Within r²SCAN, Ba2Ga7Sn in P-4m2 is found to have a plasma frequency along the a axis of 6.0 eV and a plasma frequency ωp along c of 2.3 eV.
Electrons in the conduction band of silver mercury indium telluride AgHg₂InTe₄ in No. 121 was studied in r2SCAN+SOC (remark: The undoped crystal's own electrons and holes change the coefficient by 10 μV/K or more up to 10¹⁸ per cm³ at 300 K, up to 10¹⁸ at 600 K and up to 10¹⁹ at 900 K, and the second set's often at heavier doping and lower temperature too. Those values hang on the gap, and on giving electrons and holes the same relaxation time. r2SCAN usually makes a gap too narrow. HSE06 gives these bands a gap of 0.25 eV), where its thermopower at 900 K for a doping level of 1e+18 cm⁻³ equals -64 uV/K and its thermopower at 900 K for a doping level of 1e+19 cm⁻³ equals -94 uV/K.
Within r2SCAN+rVV10, ordered Mg₀.₅Hg₀.₅Se in No. 1 (remark: without LO-TO splitting) is found to have a top zone-centre optical mode of 314 cm^-1.
the scandium selenide Sc₂Se₃ in No. 11 (at 600 K) was studied in r2SCAN+rVV10, where its median speed of heat-carrying phonons along the highest-κ direction equals 1.7 km s⁻¹ and its median lifetime of the phonons responsible for heat conduction along the easiest heat-flow direction equals 4.6 ps.
Within r²SCAN, Li₂SeO₄·H₂O in No. 4 is found to have an electron Fröhlich coupling constant of 2.99, an electron polaron binding energy of 186 meV, a polaron mass for electrons of 1.3 m_0, a Fröhlich coupling constant α for holes of 15.6 and an effective longitudinal optical phonon frequency of 60 meV.
the Fe-Ir compound Fe₁₅Ir in No. 221 was studied in r²SCAN, where its mean linear CTE at 300 K equals 11.0 10⁻⁶/K, its mean coefficient of linear thermal expansion from 300 to 1000 K equals 12.0 10⁻⁶/K, its mean linear CTE at 300 K (full QHA) equals 11.7 10⁻⁶/K, its electronic contribution to the CTE equals 0.3 10⁻⁶/K, its thermodynamic Gruneisen parameter (300 K) equals 1.87 and its isochoric temperature derivative of pressure at 300 K equals 6.0 MPa/K.
Within r2SCAN+rVV10, Au3TaTe4 in P-43m is found to have a cell volume per atom of 30 Å3/atom.
Within r2SCAN+rVV10, Cs4CuAgAs2 in C2/m (at 300 K) is found to have a phonon frequency below which 50% of the heat is carried of 26 cm^-1 and a phonon frequency below which 90% of the heat is carried of 64 cm^-1.